Crystal & Symmetry & Theory & Result \\
\hline
ordered ZnS₀.₅Se₀.₅ & P3m1, No. 156 & SevenNet-0 (machine-learned potential) & V/N 21.9 A^3/atom \\
MnWO3F2 & Cmcm & PBE+U & lattice constant a 3.760 Å; b lattice parameter 10.48 Å; unit cell dimension c 9.991 Å \\